Computed values

DFT (PBEsol) predicts that ordered MnP$_{0.5}$As$_{0.5}$ (space group No. 31) (+3% biaxial strain in the (001) plane, other dimensions held) (remark: doubtful) has a strain energy per atom of 24.35 meV atom⁻¹.

DFT (PBE) gives DyFe6Sn6 (space group Cmcm) a formation enthalpy of -0.11 eV/atom.

DFT (PBEsol) gives Tc$_2$Al (space group No. 139) (-0.75% uniaxial strain along [001]) a lattice parameter along the a axis of 2.959 Å, a c of 9.398 Å, a density of 8.989 g/cm^3, a ⟨d$_{NN}$⟩ of 2.598 Å, a shortest Tc–neighbor distance in the first coordination shell of 2.582 Å and a longest Tc–X distance (X = first-shell neighbor) of 3.187 Å. Experiment gives unstrained Tc2Al (I4/mmm) a density of 8.895 g/cm³ (X-ray). Experiment gives unstrained Tc2Al (MoSi2 type, I4/mmm) a = 2.977, c = 9.476 Å.

DFT (PBE) predicts that ordered Hg$_{0.25}$Zn$_{0.75}$S (space group No. 156) has a density of 5.009 g/cm^3, a ⟨d$_{NN}$⟩ of 2.382 Å, a lattice parameter along the a axis of 3.928 Å, a c of 13.03 Å and a ⟨d⟩ from the S site to its 4 NNs of 2.422 Å.

SCAN predicts that ordered PbS$_{0.2}$Te$_{0.8}$ (space group No. 160) (remark: doubtful: it includes the strain energy of another functional's geometry) has a formation enthalpy of -0.24 eV/atom.

DFT (PBE) gives CsNbO$_3$ (space group No. 38) (remark: without LO-TO splitting) a highest Γ-point phonon frequency of 851 cm-1.

PET-MAD-S 1.6 (machine-learned potential) predicts that ZrSi$_5$N$_8$ (space group No. 82) (on the lattice of GeSi5N8) (remark: without LO-TO splitting) has a highest Γ-point phonon frequency of 1081 cm-1.

PET-OMat-S (machine-learned potential) gives Mg$_2$ZnO$_3$ (space group No. 164) (+2% biaxial strain in the (0001) plane, other dimensions held) a lowest optical phonon frequency at Γ (imaginary shown as negative) of 120.5 cm-1.